DFT results

At the r2SCAN level, ordered CdS₀.₇₅Se₀.₂₅ (C2/m) shows a minimum interatomic distance of 2.697 Å.
According to r2SCAN, MgCoGa2 (P21/c) has a minimum interatomic distance of 2.366 Å.
At the HSE06 level, double perovskite LiLa₂SbO₆ shows a minimum interatomic distance of 1.976 Å.
At the HSE06 level, InGa₂BAs₄ (Cm) shows a minimum interatomic distance of 2.072 Å.
According to r2SCAN, LaRuSn (C2/m) has a minimum interatomic distance of 2.619 Å.
At the r2SCAN level, Hf₂ZrTiN₄ (C2/m) shows a minimum interatomic distance of 2.184 Å.
According to PBEsol, Mn₃Pd₇ (C2/m) (remark: not the ground state) has a minimum interatomic distance of 2.632 Å.
At the r2SCAN level, PtAgO₂ (C2/m) shows a minimum interatomic distance of 2.012 Å.
At the HSE06 level, LiFeSn2O6 (C2/c) (remark: not the ground state) shows a minimum interatomic distance of 1.922 Å.
According to PBEsol, BaAgCrTe₃ (P2₁/m) has a minimum interatomic distance of 2.682 Å.
According to r2SCAN, AgNiO₂ (C2/c) has a minimum interatomic distance of 1.875 Å.
According to r2SCAN, Sr₄Ca₃Zn₂ (C2/m) has a minimum interatomic distance of 3.063 Å.